First-principles data

intermetallic W$_2$RuNi, film, in (100) orientation,, ~8 Å thick ({110} of the parent tetragonal lattice), outermost Ni replaced by Rh by HSE06 -> work function Φ 4.77 eV
Ti4PtZn, (101) film, about 9 Å thick by HSE06 -> work function Φ 3.14 eV
Y$_3$CuAl$_3$Ge$_2$ (yttrium copper aluminum germanide) (P$\bar{6}$2m), (10$\bar{1}$0) surface plane, 12.0 Å slab by HSE06 -> work function Φ 3.03 eV
La$_4$As$_2$TeS (Imma), (110) surface plane, 6.1 Å slab by r2SCAN -> work function Φ 2.78 eV
intermetallic CuSn$_4$ (P4/nbm), (101) surface plane, 8.6 Å slab by LDA -> work function Φ 4.12 eV
intermetallic LaIn$_3$Bi$_2$ (C2/c), (001) surface plane, 13.8 Å slab by PBEsol -> work function Φ 4.00 eV
ZrPo (P6$_3$/mmc), (10$\bar{1}$0) surface plane, 9.8 Å slab by r2SCAN -> work function Φ 3.68 eV
ordered ZnGa$_{1.5}$Al$_{1.5}$ (Immm), (010) surface plane, 9.9 Å slab by optB88-vdW -> work function Φ 4.44 eV